mBEEF gives trigonal As<sub>2</sub>In<sub>6</sub>PSb<sub>3</sub> (space group P3m1) a computed occupied-unoccupied gap of 0.000 eV. HSE06 gives a neutral Vac<sub>Mg</sub> center (site 1 of 3) in tetragonal CaMg<sub>6</sub>O<sub>8</sub>V (space group P4/mmm) (cell size N<sub>atoms</sub> = 32) a computed occupied-unoccupied gap of 2.869 eV, a total magnetization of the cell of 4 Bohr magnetons and a largest atomic spin magnetic moment of 1.854 Bohr magnetons. HSE06 gives As substituting for S (site 2 of 5) in Mo3S5Se (space group P3m1) (1 in 20) a computed occupied-unoccupied gap of 0.000 eV. rev-vdW-DF2 gives Sb substituting for Se (site 6 of 6) in In7GaTe2Se6 (space group Pm) (1 in 12) a computed occupied-unoccupied gap of 0.000 eV. HSE06 predicts that BaAgBi (space group P4/nmm) has a computed occupied-unoccupied gap of 0.000 eV. HSE06 gives a neutral Sn<sub>Ge</sub> center (site 4 of 5) in orthorhombic Ge<sub>7</sub>Se<sub>7</sub>SnTe (space group Pmm2) (cell size N<sub>atoms</sub> = 32) (remark: doubtful: the step to a band edge, which was taken from another method's bands, may not hold here) a computed occupied-unoccupied gap of 0.044 eV. HSE06 predicts that monoclinic Pd<sub>2</sub>S<sub>4</sub>U (space group C2/c) has a computed occupied-unoccupied gap of 1.538 eV and a largest atomic spin magnetic moment of 1.887 Bohr magnetons. GGA-PBEsol gives a Sn<sub>As</sub> center (site 2 of 3) in monoclinic As<sub>5</sub>Ga<sub>2</sub>In<sub>3</sub> (space group C2) (sublattice concentration 1/15) a computed occupied-unoccupied gap of 0.000 eV. GGA-PBEsol predicts that a Co<sub>Zn</sub> center (site 1 of 2) in alpha-O<sub>8</sub>V<sub>2</sub>Zn<sub>3</sub> (sublattice concentration 1/6) has a computed occupied-unoccupied gap of 0.121 eV. HSE06 predicts that a neutral P<sub>Al</sub> center in trigonal AlGa<sub>2</sub>InP<sub>4</sub> (space group P3m1) (cell size N<sub>atoms</sub> = 32) has a computed occupied-unoccupied gap of 0.040 eV. HSE06 predicts that a neutral V<sub>Si</sub> center (8-fold site) in monoclinic Ge<sub>3</sub>Ru<sub>4</sub>Si<sub>3</sub> (space group C2) (cell size N<sub>atoms</sub> = 40) (remark: doubtful: the k-points may have missed a band edge, or a crossing of bands) has a computed occupied-unoccupied gap of 0.321 eV. LDA gives a neutral V<sub>Si</sub> center (next to 3 Ge and 1 Si) in tetragonal Ge<sub>3</sub>Si<sub>5</sub> (space group I-42m) (cell size N<sub>atoms</sub> = 64) (remark: doubtful: the moment doesn't fit the electron count, so bands are partly filled on this k-mesh) a computed occupied-unoccupied gap of 0.000 eV.